Simulation summary

Q: What does HSE give for the (100) face of YFe₂BSi (I4mm) (7.4 Å film)?
A: The E_vac − EF is 3.75 eV.

Q: What does BEEF-vdW give for the (100) face of BaZn₂Si₂ (I4/mmm) (4.4 Å film)?
A: The E_vac − EF is 3.33 eV.